First-principles data

TaRuPt2 (I4/mmm)
functional: r²SCAN
Ta-5d N(E_F) per eV per Ta atom: 0.24
Ru-4d N(E_F) per eV per Ru atom: 0.72
Pt-5d N(E_F) per eV per Pt atom: 0.30

Ca4Pd (I41/amd)
functional: r²SCAN
Ca-3d N(E_F) per eV per Ca atom: 0.46
Pd-4d N(E_F) per eV per Pd atom: 0.054

Ca2NiAl3 (P63/mmc)
functional: r²SCAN
Ca-3d N(E_F) per eV per Ca atom: 0.30
Ni-3d N(E_F) per eV per Ni atom: 0.47
Al-3p N(E_F) per eV per Al atom: 0.43

Ba2Mg2Ga (C2/c)
functional: r²SCAN
Ba-5d N(E_F) per eV per Ba atom: 0.72
Ga-4s N(E_F) per eV per Ga atom: 0.018
Ga-4p N(E_F) per eV per Ga atom: 0.68

CoPd2Pt (P4mm)
functional: r²SCAN
Co-3d N(E_F) per eV per Co atom: 1.46
Pd-4d N(E_F) per eV per Pd atom: 0.54
Pt-5d N(E_F) per eV per Pt atom: 0.50

K2LiTlSb2 (Ibam)
functional: r2SCAN+rVV10
Tl-6s N(E_F) per eV per Tl atom: 0.040
Tl-6p N(E_F) per eV per Tl atom: 0.005
Sb-5s N(E_F) per eV per Sb atom: 0.001
Sb-5p N(E_F) per eV per Sb atom: 0.19

ordered Zr0.25Ti0.75N (Pm-3m)
functional: r²SCAN
Zr-4d N(E_F) per eV per Zr atom: 0.31
Ti-3d N(E_F) per eV per Ti atom: 0.83
N-2p N(E_F) per eV per N atom: 0.11

Sc3Ni4Zn (R-3m)
functional: r²SCAN
Sc-3d N(E_F) per eV per Sc atom: 0.59
Ni-3d N(E_F) per eV per Ni atom: 0.50
Zn-3d N(E_F) per eV per Zn atom: 0.010